DFT results

BiAlO3 in Pmc21, No. 26 | r2SCAN (remark: signs depend on the cell's orientation) | piezoelectric strain constant d15 50.4 pC/N | piezoelectric strain constant d24 60.2 pC/N | piezoelectric strain constant d31 -10.4 pC/N | piezoelectric strain constant d32 18.0 pC/N | piezoelectric strain constant d33 24.8 pC/N
Zn2VO3(PO4) in Cm, No. 8 | r2SCAN (remark: signs depend on the cell's orientation) | piezoelectric strain constant d31 -17.1 pC/N | piezoelectric strain constant d32 2.3 pC/N | piezoelectric strain constant d33 7.8 pC/N | piezoelectric strain constant d35 22.6 pC/N
NH4NaMnP2O7·3H2O in Cc, No. 9 | r²SCAN+U and HSE06 (remark: signs depend on the cell's orientation) | piezoelectric strain constant d11 -1.5 pC/N | piezoelectric strain constant d12 1.3 pC/N | piezoelectric strain constant d13 0.5 pC/N | piezoelectric strain constant d15 0.9 pC/N | piezoelectric strain constant d24 -1.8 pC/N | piezoelectric strain constant d26 -3.0 pC/N
AgAl5S8 in F-43m | r2SCAN (remark: signs depend on the cell's orientation) | piezoelectric strain constant d14 -3.7 pC/N
Mg4SiS6 in Cc, No. 9 | r2SCAN (remark: signs depend on the cell's orientation) | piezoelectric strain constant d11 -7.6 pC/N | piezoelectric strain constant d12 6.9 pC/N | piezoelectric strain constant d13 -0.4 pC/N | piezoelectric strain constant d15 -8.9 pC/N | piezoelectric strain constant d24 -17.2 pC/N | piezoelectric strain constant d26 10.8 pC/N
zinc-blende boron nitride | r2SCAN (remark: signs depend on the cell's orientation) | piezoelectric strain constant d14 -2.1 pC/N
InAlAs2 in R3m, No. 160 | r²SCAN+rVV10 and r²SCAN (remark: signs depend on the cell's orientation) | piezoelectric strain constant d15 1.2 pC/N | piezoelectric strain constant d22 0.3 pC/N | piezoelectric strain constant d31 0.1 pC/N | piezoelectric strain constant d33 -0.2 pC/N
AgZnGaSe3 in Cm, No. 8 | r²SCAN+rVV10 and r²SCAN (remark: signs depend on the cell's orientation) | piezoelectric strain constant d11 2.7 pC/N | piezoelectric strain constant d12 -0.6 pC/N | piezoelectric strain constant d13 -1.9 pC/N | piezoelectric strain constant d15 -1.4 pC/N | piezoelectric strain constant d24 -1.1 pC/N | piezoelectric strain constant d26 -2.1 pC/N
MgHg2Te3 in Cmc21, No. 36 | r²SCAN+rVV10 and r²SCAN (remark: signs depend on the cell's orientation) | piezoelectric strain constant d15 -9.6 pC/N | piezoelectric strain constant d24 -10.5 pC/N | piezoelectric strain constant d31 -2.0 pC/N | piezoelectric strain constant d32 -2.0 pC/N | piezoelectric strain constant d33 2.7 pC/N
CoMn2SiO4 in Cm, No. 8 | r²SCAN+U and HSE06 (remark: signs depend on the cell's orientation) | piezoelectric strain constant d31 -3.9 pC/N | piezoelectric strain constant d32 -4.7 pC/N | piezoelectric strain constant d33 12.5 pC/N | piezoelectric strain constant d35 -4.5 pC/N
Cu2ZnSiSeS3 in Cm, No. 8 | r2SCAN (remark: signs depend on the cell's orientation) | piezoelectric strain constant d11 0.2 pC/N | piezoelectric strain constant d12 -0.1 pC/N | piezoelectric strain constant d13 -0.2 pC/N | piezoelectric strain constant d15 2.2 pC/N | piezoelectric strain constant d24 -1.5 pC/N | piezoelectric strain constant d26 -0.3 pC/N
Ag3InF8 in P1, No. 1 | PBEsol+U (remark: signs depend on the cell's orientation) | piezoelectric strain constant d11 -1.5 pC/N | piezoelectric strain constant d12 1.6 pC/N | piezoelectric strain constant d13 -0.2 pC/N | piezoelectric strain constant d14 2.5 pC/N | piezoelectric strain constant d15 3.0 pC/N | piezoelectric strain constant d16 1.1 pC/N
alpha-La2WO6 | r2SCAN (remark: signs depend on the cell's orientation) | piezoelectric strain constant d15 3.9 pC/N | piezoelectric strain constant d24 -2.2 pC/N | piezoelectric strain constant d31 2.5 pC/N | piezoelectric strain constant d32 2.1 pC/N | piezoelectric strain constant d33 -2.5 pC/N
P2Te2O9 in Cc, No. 9 | r2SCAN (remark: signs depend on the cell's orientation) | piezoelectric strain constant d11 -0.7 pC/N | piezoelectric strain constant d12 1.7 pC/N | piezoelectric strain constant d13 3.0 pC/N | piezoelectric strain constant d15 0.8 pC/N | piezoelectric strain constant d24 -1.7 pC/N | piezoelectric strain constant d26 -1.9 pC/N
Co3MnS4 in P-43m | r²SCAN+U and HSE06 (remark: signs depend on the cell's orientation) | piezoelectric strain constant d14 -10.3 pC/N
MgZn2Se3 in Cc, No. 9 | r2SCAN (remark: signs depend on the cell's orientation) | piezoelectric strain constant d11 1.2 pC/N | piezoelectric strain constant d12 -1.3 pC/N | piezoelectric strain constant d13 0.0 pC/N | piezoelectric strain constant d15 1.1 pC/N | piezoelectric strain constant d24 1.2 pC/N | piezoelectric strain constant d26 -2.2 pC/N
Li2SrSiO4 in P3121 | r2SCAN (remark: signs depend on the cell's orientation) | piezoelectric strain constant d11 1.7 pC/N | piezoelectric strain constant d14 -1.0 pC/N
Al2Te5 in Cmc21, No. 36 | r²SCAN+rVV10 and r²SCAN (remark: signs depend on the cell's orientation) | piezoelectric strain constant d15 148 pC/N | piezoelectric strain constant d24 6.9 pC/N | piezoelectric strain constant d31 0.2 pC/N | piezoelectric strain constant d32 -1.2 pC/N | piezoelectric strain constant d33 4.0 pC/N
Be2Si2AsP3 in C2, No. 5 | r2SCAN (remark: signs depend on the cell's orientation) | piezoelectric strain constant d34 -1.4 pC/N | piezoelectric strain constant d36 -1.3 pC/N
Ag2Al2Te3S in C2, No. 5 | r²SCAN+rVV10 and r²SCAN (remark: signs depend on the cell's orientation) | piezoelectric strain constant d14 -2.9 pC/N | piezoelectric strain constant d16 -3.9 pC/N | piezoelectric strain constant d21 -3.6 pC/N | piezoelectric strain constant d22 -1.5 pC/N | piezoelectric strain constant d23 6.7 pC/N | piezoelectric strain constant d25 2.4 pC/N
ReTeS in F-43m, No. 216 | r2SCAN (remark: signs depend on the cell's orientation) | piezoelectric strain constant d14 -1.2 pC/N
In4P6N12S in Cm, No. 8 | r2SCAN (remark: signs depend on the cell's orientation) | piezoelectric strain constant d31 -1.5 pC/N | piezoelectric strain constant d32 -2.1 pC/N | piezoelectric strain constant d33 0.1 pC/N | piezoelectric strain constant d35 3.9 pC/N
K4Au6S5 in P-62c, No. 190 | r²SCAN+rVV10 and r²SCAN (remark: signs depend on the cell's orientation) | piezoelectric strain constant d11 -4.5 pC/N
Ag3BiS3 in R3c, No. 161 | r2SCAN (remark: signs depend on the cell's orientation) | piezoelectric strain constant d15 -24.3 pC/N | piezoelectric strain constant d22 -15.3 pC/N | piezoelectric strain constant d31 10.0 pC/N | piezoelectric strain constant d33 -42.5 pC/N